DFT results

compound & symmetry & case & functional & surface energy [J/m²] \\
\hline
orthorhombic Th3Tl5(110) surface & Cmcm, #63 & top layer half a plane of Tl, then Th & r2SCAN & 0.95 \\
orthorhombic Ca2RhCuGa(010) surface & Imm2, #44 & top layer Ca, then RhCuGa & r2SCAN & 0.72 \\
tetragonal RuRh4Al5(110) surface & P4/mmm, #123 & top layer RuRh4Al5, then RuRh4Al5 & r2SCAN & 2.23 \\
cubic Ti3TaN(110) surface & Pm-3m, #221 & top layer half a plane of Ti, then TiTaN & r2SCAN & 2.89 \\
orthorhombic CoAsS(110) surface & Pmn2_1, #31 & top layer AsS, then 2 Co & r2SCAN & 0.94 \\
orthorhombic LaNi(010) surface & Cmcm, #63 & top layer La, then Ni & r2SCAN & 0.60 \\
cubic HfGe(110) surface & Fm-3m, #225 & top layer half a plane of HfGe, then HfGe & r2SCAN & 1.64 \\
tetragonal Zr2Ir(110) surface & I4/mcm, #140 & top layer half a plane of Zr, then Zr & r2SCAN & 1.89 \\
trigonal Zr10Ga6N(10-10) surface & P-31m, #162 & top layer 2 Ga, then 2 Zr & r2SCAN & 1.81 \\
monoclinic Cu(OH)F(010) surface & P2_1/c, #14 & top layer OH, then CuF & r2SCAN+rVV10 & 0.89 \\
monoclinic CuAuSeS3(001) surface & P2_1/m, #11 & top layer S, then Cu & r2SCAN & 0.25 \\
rhombohedral GdTi6Sn4(0001) surface & R-3m, #166 & top layer Sn, then 3 Ti & r2SCAN & 1.35 \\
HfRhCuSn & F-43m & (110) surface, ending in HfRhCuSn over HfRhCuSn & r2SCAN & 1.51 \\
monoclinic Ag4OF2(100) surface & C2/m, #12 & top layer half a plane of F, then 2 Ag & r2SCAN & 0.58 \\
ZrAg2 & I4/mmm & (110) surface, ending in ZrAg2 over ZrAg2 & r2SCAN & 1.35 \\
AgCoF3 & R-3c & (11-20) surface, ending in 2 F over F & r2SCAN+U & 0.62 \\
tetragonal SrMnAsF(114) surface & P4/nmm, #129 & top layer As, then Sr & r2SCAN & 0.84 \\
koutekite (Cu5As2) & - & (110) face, top layer half a plane of Cu, then As and Cu & r2SCAN & 0.73 \\
FeB-type LaSi(001) surface & Pnma, #62 & top layer LaSi, then LaSi & r2SCAN & 0.94 \\
orthorhombic V2NiRh3(110) surface & Cmmm, #65 & top layer half a plane of Ni, then Rh & r2SCAN & 2.78 \\
wurtzite BeTe & P63mc & (21-30) surface, ending in BeTe over BeTe & r2SCAN & 0.41 \\
orthorhombic Na2AuBi(110) surface & Cmcm, #63 & top layer half a plane of Na, then Bi & r2SCAN+rVV10 & 0.41 \\
Mg2Pd3Sn & P-3m1 & (11-20) surface, ending in Mg2Pd3Sn over Mg2Pd3Sn & r2SCAN & 1.06 \\
K4HgAs2 & R-3m & (0001) surface, ending in K over As & r2SCAN+rVV10 & 0.22 \\
orthorhombic ZrTi2N4(100) surface & Cmcm, #63 & top layer ZrTi2N4, then ZrTi2N4 & r2SCAN & 2.52 \\
hexagonal BaPdAs(0001) surface & P-6m2, #187 & top layer half a plane of Ba, then PdAs & r2SCAN+rVV10 & 1.12 \\
orthorhombic VRh2Zn(001) surface & Pmmm, #47 & top layer half a plane of Zn, then Rh & r2SCAN & 2.04 \\
monoclinic Sc5Se7(101) surface & C2/m, #12 & top layer Se, then Se, Se and Sc & r2SCAN & 0.52 \\
tetragonal FeSi2(101) surface & P4/mmm, #123 & top layer Si, then Fe & r2SCAN & 1.67 \\
tetragonal NiPdGe(101) surface & P4/nmm, #129 & top layer Pd, then Ni & r2SCAN & 1.58 \\
tetragonal Zr4Co4Ge7(101) surface & I4/mmm, #139 & top layer half a plane of Zr2Ge2, then 2 Co & r2SCAN & 1.81 \\
cubic Al4SbAs3(210) surface & P-43m, #215 & top layer half a plane of SbAs, then Al & r2SCAN+rVV10 & 1.29 \\